Simulation summary

| Compound | Space group | Theory | Result |
|---|---|---|---|
| C14H20Cl4N2O4U | P-1 | r2SCAN+rVV10 | U 5f orbital occupancy per atom 2.7; normalized first moment of the occupied U 5f projected density of states about the VBM -1.84 eV; C 2p orbital occupancy per atom 2.8; normalized first moment of the occupied C 2p projected density of states about the VBM -5.00 eV; O 2p orbital occupancy per atom 4.4; normalized first moment of the occupied O 2p projected density of states about the VBM -3.10 eV |
| orthorhombic Zn4RhNi3 | Pmmm | r2SCAN | mean atoms-in-molecules (AIM) basin volume for Ni 12.2 Å^3; mean atoms-in-molecules (AIM) basin volume for Rh 16.0 Å^3; mean atoms-in-molecules (AIM) basin volume for Zn 11.0 Å^3 |
| FrNiBr3 | P63/mmc | r2SCAN+U+rVV10 | separation of the two highest valence bands in the VBM spin channel 0.00 eV |
| tetragonal GaIn4Mg4 | I4/mmm | r2SCAN | bulk modulus B 47 GPa |